LuScPt2 (Fm-3m); r²SCAN; theoretical density: 13.51 g/cm^3; energy above the lowest-energy combination of other phases: 36 meV atom⁻¹; crystal binding energy relative to isolated atoms: 6.24 eV/atom; density of states at the Fermi energy: 0.50 per eV per atom
La4Sn2BrCl3 (P3m1); HSE06 with spin-orbit coupling; overall weight of one spin axis in the CB-edge spin texture with the HSE06 hybrid functional: 36 %; valley splitting Δ_v of the valence band edge at the HSE06 level: 0.000 meV; HSE06 lowest direct band gap minus fundamental band gap, both including spin–orbit coupling: 0.48 eV